fluorinated monoclinic HfO2(-111), with 18.3 F per nm², then modified (O replaced by 2 F: 2.3 per nm²), recoil ejection of HfF from the surface, Hf at z_top − 2.01 Å (z_top = highest atom), HfF kicked as one unit along the outward normal, bonded to the surface via 4 Hf-F and 1 Hf-O, A = 1.31 nm², T = 0 K by r2SCAN (remark: not checked against measurements) -> neutral HfF removal energy at frozen geometry 20.79 eV
initially bare Si(100), with buckled dimers (p(2×2)), then modified (added HBr: 1.7 per nm²), recoil ejection of H from the surface, kick along the outward normal to the H atom, which has 1 H-Si bond to the surface and lies 0.64 Å below the highest atom, 1.18 nm² cell at 0 K by RPBE on r2SCAN geometries (remark: the same calculation in r2SCAN missed its lab check on differences between elements' cohesive energies) -> energy to remove a neutral H atom to infinity without relaxation 3.34 eV